## an As vacancy with added 2 H near the interface of Al2O3 on Ga-terminated GaAs(001), 1.7 Å into the GaAs from interface 1, the upper cation-terminated (001) face of GaAs against Al2O3
r²SCAN results
remark: one site in one model; the defect moves or rebonds away from this site; includes a wider rearrangement of the stack; a lower state of another sort isn't counted; not checked against measurements
binding energy (positive if bound) relative to 2 separate atoms of interstitial H 8.1 Å into the GaAs (Fermi level at the VBM of GaAs): 2.52 eV
binding energy (positive if bound) relative to 2 separate atoms of interstitial H 8.1 Å into the GaAs (Fermi level at mid-gap of GaAs): 3.95 eV